compound & case & method & remark & result \\
\hline
the reaction Ir(CH2CHCH2)(CO)3* → Ir(CH2CHCH)(CO)3* + H* on Ir(111) precovered with 5.6 CO per nm² & 1.61 nm² cell & rev-vdW-DF2 & this method missed its lab check on clean surfaces' barriers; a bond is so stretched that an adsorbate may be little more than its pieces; a ligand is bound by another atom than usual; an adsorbed state may be short-lived; the barrier may be far too high, as the path may not begin at the reactant's lowest pose & Ea from the adsorbed reactant 0.87 eV \\
CH2C(O)CHCCCH* → CH2C(O)CHCC* + CH* on Rh(100) & - & r2SCAN+rVV10//rev-vdW-DF2 & the same calculation in rev-vdW-DF2 missed its lab check & Ea from the adsorbed reactant 0.75 eV \\
conversion of adsorbed Ru(acac)2(CO)2 into adsorbed Ru(CH3C(O)CHC(CH2)O)(acac)(CO)2 plus adsorbed H on Ru(0001) covered beforehand with 15.7 Zn per nm² & 1.59 nm² cell, acac: acetylacetonate & r2SCAN+rVV10//rev-vdW-DF2 & the same calculation in rev-vdW-DF2 missed its lab check on clean surfaces' barriers & Ea from the adsorbed reactant 1.36 eV; transition-state energy relative to the gas-phase reactant 0.69 eV \\